DFT results

When InZnTlI2Br4 in C2 is calculated with PBEsol, the v_t (polycrystal) is 1.104 km s⁻¹ and the elastic Debye temperature θ_D is 113.8 K.

When LaSr2LiSe4 in P2/m is calculated with HSE06, the v_t (polycrystal) is 2.378 km s⁻¹ and the elastic Debye temperature θ_D is 256.9 K.

When HfRu4Si3 in Im-3m is calculated with r2SCAN, the v_t (polycrystal) is 3.491 km s⁻¹ and the elastic Debye temperature θ_D is 488.3 K.

We ran SevenNet-0 (machine-learned potential) on ordered Hf0.5Zr1.5NiGa3 in R3m and found that its v_t (polycrystal) is 2.399 km s⁻¹ and its elastic Debye temperature θ_D is 316.8 K.

We ran HSE06 on Ni2PtPd in P4/mmm and found that its v_t (polycrystal) is 2.057 km s⁻¹ and its elastic Debye temperature θ_D is 289.1 K.

When BaEu3Zn2 in P4mm is calculated with PBEsol, the v_t (polycrystal) is 1.555 km s⁻¹ and the elastic Debye temperature θ_D is 162.5 K.

When Ag3InGa2O6 in C2/m is calculated with MACE-MPA-0 (machine-learned potential), the v_t (polycrystal) is 2.637 km s⁻¹ and the elastic Debye temperature θ_D is 370.1 K.

When Zn5MgS2Se4 in Cm is calculated with PBEsol, the v_t (polycrystal) is 2.386 km s⁻¹ and the elastic Debye temperature θ_D is 284.6 K.

We ran MACE-MPA-0 (machine-learned potential) on ordered InSi0.5Ge0.5O3 in P31m and found that its v_t (polycrystal) is 3.109 km s⁻¹ and its elastic Debye temperature θ_D is 421.3 K.

When TiGa2Al2O8 in C2/m is calculated with SevenNet-0 (machine-learned potential), the v_t (polycrystal) is 4.024 km s⁻¹ and the elastic Debye temperature θ_D is 599.4 K.

When CoIrRuNb in Pmmm is calculated with HSE06, the v_t (polycrystal) is 3.616 km s⁻¹ and the elastic Debye temperature θ_D is 501.7 K.

We ran PBEsol on Pt3PdS4 in Fmmm and found that its v_t (polycrystal) is 1.806 km s⁻¹ and its elastic Debye temperature θ_D is 230.9 K.

When Pt4I3Br5 in P1 is calculated with PBEsol, the v_t (polycrystal) is 0.962 km s⁻¹ and the elastic Debye temperature θ_D is 102.8 K.

When ordered ZrTe0.25S0.75 in Pmm2 is calculated with HSE06, the v_t (polycrystal) is 3.550 km s⁻¹ and the elastic Debye temperature θ_D is 439.2 K.

We ran r2SCAN on Hg2Be3Se3Te2 in Cm and found that its v_t (polycrystal) is 2.051 km s⁻¹ and its elastic Debye temperature θ_D is 237.5 K.

We ran PET-OMAD-S (machine-learned potential) on Ga8AuCuAg2 in I4/mmm and found that its v_t (polycrystal) is 1.296 km s⁻¹ and its elastic Debye temperature θ_D is 167.0 K.

When Pt3Ni2Au in P4/mmm is calculated with PBEsol, the v_t (polycrystal) is 2.053 km s⁻¹ and the elastic Debye temperature θ_D is 286.1 K.

We ran PET-MAD-S 1.6+D3(BJ) (machine-learned potential) on SnZnCu2Se2S2 in Pmn21 and found that its v_t (polycrystal) is 2.232 km s⁻¹ and its elastic Debye temperature θ_D is 269.8 K.

When Sr4CdAg3In4 in Pm is calculated with SevenNet-0 (machine-learned potential), the v_t (polycrystal) is 1.433 km s⁻¹ and the elastic Debye temperature θ_D is 156.5 K.

We ran PET-MAD-S 1.6 (machine-learned potential) on Y2Rh4Al3Ga in Amm2 and found that its v_t (polycrystal) is 2.635 km s⁻¹ and its elastic Debye temperature θ_D is 337.6 K.

We ran PET-OMAD-S (machine-learned potential) on zinc-blende SnC and found that its v_t (polycrystal) is 3.433 km s⁻¹ and its elastic Debye temperature θ_D is 450.4 K.

We ran PBEsol on NaAlSeS in C2 and found that its v_t (polycrystal) is 2.155 km s⁻¹ and its elastic Debye temperature θ_D is 250.9 K.

When ordered Cs0.25K0.25Rb0.5LiTe in I4mm is calculated with PET-OMAD-S (machine-learned potential), the v_t (polycrystal) is 1.637 km s⁻¹ and the elastic Debye temperature θ_D is 171.4 K.

We ran PBEsol on GaB2N2P in I-4m2 and found that its v_t (polycrystal) is 6.144 km s⁻¹ and its elastic Debye temperature θ_D is 951.5 K.